Computed values

At the PBEsol level, Ti3Mo3Si5 (space group Cm) shows a cell parameter a of 6.228 Å, a cell parameter along the b axis of 9.933 Å, a lattice parameter c of 6.162 Å, a calculated density of 5.149 g/cm³, a mean NN distance of 2.390 Å and an interaxial angle β in the conventional cell of 104.6 degrees.

According to PBE+U, KLi7Fe2O6 (space group C2/m) has a cell parameter a of 10.22 Å, a cell parameter along the b axis of 3.610 Å, a lattice parameter c of 10.18 Å and an interaxial angle β in the conventional cell of 92.10 degrees.